First-principles data

transition-state theory on optB88-vdW//r²SCAN+rVV10 predicts that RuO4 adsorbed on a full inhibitor layer of hexanethiol (bound by HexSH → C6H13S* + ½ H2; 5.7 per nm²) on clean Ru(0001) surface (1.57 nm² cell, gas at 10 Pa) (remark: not checked against measurements; each molecule is taken to wait as the bound ion; the adsorbed precursor is ionized, so this holds only at about one per cell; with estimated vibrations) has a log10 of the equilibrium site occupancy (fraction of sites) by the intact molecule at 250 °C, neglecting reactions of -1.5. transition-state theory on rev-vdW-DF2//r²SCAN+rVV10 predicts that 2,2,6,6-tetramethyl-3,5-heptanedione (enol) adsorbed on amorphous Si3N4 with 4.3 NH2 and 4.3 NH per 100 Å² of surface (2.33 nm² cell, gas at 10 Pa) (remark: not checked against measurements; one patch of a glass that a learned potential made; the slab has a lower form) has a log10 of the equilibrium site occupancy (fraction of sites) by the intact molecule at 250 °C, neglecting reactions of -7.9.